DFT-r2SCAN predicts that a self-supporting film (orientation (100), thickness 1.02 nm) of scandium trialuminide [Pm-3m, cubic] (5 atomic layers, both faces Al-terminated) has an optimized spacing between layers 1 and 2, counted from the top surface of 2.062 Å, an optimized spacing between layers 2 and 3, counted from the top surface of 2.066 Å and an optimized spacing between layers 3 and 4, counted from the top surface of 2.066 Å.

DFT-r2SCAN gives a free-standing 3.03 nm thick (110) film of Cu [Fm-3m] (24 atomic layers) an optimized spacing between layers 1 and 2, counted from the top surface of 1.141 Å, an optimized spacing between layers 2 and 3, counted from the top surface of 1.317 Å and an optimized spacing between layers 3 and 4, counted from the top surface of 1.252 Å.

DFT-r2SCAN predicts that a self-supporting film (orientation (110), thickness 0.68 nm) of iridium [Fm-3m, cubic] (5 atomic layers, with 9.5 Cl atoms/nm² adsorbed in an ordered layer on the top face) (remark: magnetic here, unlike the bulk, perhaps spuriously) has an optimized spacing between layers 1 and 2, counted from the top surface of 1.243 Å, an optimized spacing between layers 2 and 3, counted from the top surface of 1.370 Å and an optimized spacing between layers 3 and 4, counted from the top surface of 1.528 Å.

DFT-r2SCAN gives a self-supporting film (orientation (110), thickness 1.05 nm) of rhodium aluminide [Pm-3m, cubic] (5 atomic layers, with 8 H atoms/nm² adsorbed in an ordered layer on the top face) an optimized spacing between layers 1 and 2, counted from the top surface of 2.123 Å, an optimized spacing between layers 2 and 3, counted from the top surface of 2.105 Å and an optimized spacing between layers 3 and 4, counted from the top surface of 2.099 Å.

DFT-r2SCAN predicts that a self-supporting film (orientation (100), thickness 1.29 nm) of nickel monoaluminide [Pm-3m, cubic] (9 atomic layers, both faces Al-terminated, with 6.1 H atoms/nm² adsorbed in an ordered layer on the top face) has an optimized spacing between layers 1 and 2, counted from the top surface of 1.349 Å, an optimized spacing between layers 2 and 3, counted from the top surface of 1.479 Å and an optimized spacing between layers 3 and 4, counted from the top surface of 1.423 Å.

DFT-r2SCAN gives a self-supporting film (orientation (010), thickness 0.67 nm) of nickel monosilicide [Pnma, orthorhombic] (4 atomic layers, with 3.5 F atoms/nm² adsorbed in an ordered layer on the top face) an optimized spacing between layers 1 and 2, counted from the top surface of 1.507 Å, an optimized spacing between layers 2 and 3, counted from the top surface of 1.658 Å and an optimized spacing between layers 3 and 4, counted from the top surface of 1.570 Å.

DFT-r2SCAN gives a self-supporting film (orientation (0001), thickness 1.85 nm) of tungsten carbide [P-6m2, hexagonal] (13 atomic layers, both faces W-terminated) an optimized spacing between layers 1 and 2, counted from the top surface of 1.356 Å, an optimized spacing between layers 2 and 3, counted from the top surface of 1.446 Å and an optimized spacing between layers 3 and 4, counted from the top surface of 1.410 Å.

DFT-r2SCAN predicts that a free-standing 1.14 nm thick (100) film of Rh [Fm-3m] (6 atomic layers, with 6.9 N atoms/nm² adsorbed in an ordered layer on the top face) has an optimized spacing between layers 1 and 2, counted from the top surface of 2.018 Å, an optimized spacing between layers 2 and 3, counted from the top surface of 1.858 Å and an optimized spacing between layers 3 and 4, counted from the top surface of 1.920 Å.

DFT-r2SCAN predicts that a self-supporting film (orientation (111), thickness 1.84 nm) of aluminum [Fm-3m, cubic] (8 atomic layers) has an optimized spacing between layers 1 and 2, counted from the top surface of 2.325 Å, an optimized spacing between layers 2 and 3, counted from the top surface of 2.301 Å and an optimized spacing between layers 3 and 4, counted from the top surface of 2.318 Å.

DFT-r2SCAN gives a self-supporting film (orientation (0001), thickness 0.64 nm) of ruthenium metal [P6_3/mmc, hexagonal] (3 atomic layers, with 7.9 H atoms/nm² adsorbed in an ordered layer on the top face) an optimized spacing between layers 1 and 2, counted from the top surface of 2.083 Å and an optimized spacing between layers 2 and 3, counted from the top surface of 2.054 Å.

DFT-r2SCAN predicts that a self-supporting film (orientation (110), thickness 0.44 nm) of elemental silver [Fm-3m, cubic] (3 atomic layers) has an optimized spacing between layers 1 and 2, counted from the top surface of 1.387 Å and an optimized spacing between layers 2 and 3, counted from the top surface of 1.387 Å.

DFT-r2SCAN predicts that a self-supporting film (orientation (100), thickness 1.24 nm) of gold [Fm-3m, cubic] (6 atomic layers) has an optimized spacing between layers 1 and 2, counted from the top surface of 2.030 Å, an optimized spacing between layers 2 and 3, counted from the top surface of 2.064 Å and an optimized spacing between layers 3 and 4, counted from the top surface of 2.076 Å.

DFT-PBEsol predicts that a free-standing 2.26 nm thick (111) film of Pt [Fm-3m] (10 atomic layers) has an optimized spacing between layers 1 and 2, counted from the top surface of 2.276 Å, an optimized spacing between layers 2 and 3, counted from the top surface of 2.248 Å and an optimized spacing between layers 3 and 4, counted from the top surface of 2.252 Å.

DFT-r2SCAN predicts that a self-supporting film (orientation (110), thickness 0.67 nm) of tungsten [Im-3m, cubic] (3 atomic layers, with 7 Cl atoms/nm² adsorbed in an ordered layer on the top face) has an optimized spacing between layers 1 and 2, counted from the top surface of 2.199 Å and an optimized spacing between layers 2 and 3, counted from the top surface of 2.179 Å.

DFT-r2SCAN predicts that a free-standing 2.95 nm thick (110) film of RuAl [Pm-3m] (14 atomic layers, with 7.9 N atoms/nm² adsorbed in an ordered layer on the top face) (remark: magnetic here, unlike the bulk, perhaps spuriously) has an optimized spacing between layers 1 and 2, counted from the top surface of 2.157 Å, an optimized spacing between layers 2 and 3, counted from the top surface of 2.098 Å and an optimized spacing between layers 3 and 4, counted from the top surface of 2.114 Å.